First-principles data

[DD-PBE0 + transition-state theory with r²SCAN prefactors] V_O in a-InGaZnO4 (cooling rate 270 K/ps), 168-atom supercell, sample 5 (remark: a learned potential made the glass; not checked against measurements; corrected for the glass's own relaxation; a lower path may be missing): log10 of the defect's diffusivity in cm²/s (at 100 °C, Fermi level at the conduction band minimum, with trapping at charge 0) = -31.7, log10 of the defect's diffusivity in cm²/s (at 200 °C, Fermi level at the conduction band minimum, with trapping at charge 0) = -25.3, log10 of the defect's diffusivity in cm²/s (at 300 °C, Fermi level at the conduction band minimum, with trapping at charge 0) = -21.1, log10 of the defect's diffusivity in cm²/s (at 400 °C, Fermi level at the conduction band minimum, with trapping at charge 0) = -18.2